DFT results

gaseous OsCl⁻, quintet, anion of: osmium monochloride by ωB97X-D3(BJ) => Hirshfeld charge on the Os atom -0.56 e, Hirshfeld charge on the Cl atom -0.44 e, Hirshfeld spin population on the Os atom 3.78, Hirshfeld spin population on the Cl atom 0.22